First-principles data

Within r2SCAN with semicore states, an O atom (bonded to 1 In and 2 Ga at 1.86 to 2.12 Å) in a-InGaZnO4 at a low density of 5.24 g/cm³ (quenched sample no. 5, free of defects) (remark: such values missed their lab check; a learned potential made the glass) is found to have a quadrupole coupling C_Q of ¹⁷O of 5.44 MHz.